Computed values

adsorbate-free W (110) facet, surface W atom (bonded to 10 W, and to O of the adsorbate; 0.1 Å above the adsorbate-free surface's top heavy atom) beside intact adsorbed EtOH, coverage 0.88 per nm² by r2SCAN ΔSCF on r2SCAN+rVV10 geometries (remark: its lab check passed, but had no case like this) -> tungsten 4f7/2 electron binding energy below the Fermi level after calibration against a single experimental peak 31.44 eV, binding energy offset of the tungsten 4f7/2 photoemission peak from the substrate's own peak 0.05 eV, initial-state contribution to the substrate-referenced tungsten 4f7/2 binding-energy shift 0.22 eV, final-state contribution to the W 4f7/2 core-level shift relative to the substrate peak -0.17 eV